Calculated properties

formula & case & functional & remark & ε$_{vert}$(+3→+2) − E$_{VBM}$(GaN) [eV] & relaxation energy after the vertical transition from charge +3 to +2 [eV] & ε$_{vert}$(+2→+3) − E$_{VBM}$(GaN) [eV] & relaxation energy after the vertical transition from charge +2 to +3 [eV] & offset ΔQ of the potential energy minima in the configuration coordinate diagram, +3/+2 [amu^½ Å] \\
\hline
missing aluminum atom near the interface of Al$_{0.25}$Ga$_{0.75}$N coherently grown on GaN(0001) & 1.0 Å deep in Al$_{0.25}$Ga$_{0.75}$N, from interface 2 (N-polar (000-1) GaN against Al$_{0.25}$Ga$_{0.75}$N), 4-fold N coordinated & HSE06 hybrid DFT & one site in one model; a metastable level; the defect moves or rebonds away from this site; this method missed its lab check; includes rebonding & 2.07 & 1.14 & -0.29 & 1.21 & 14.4 \\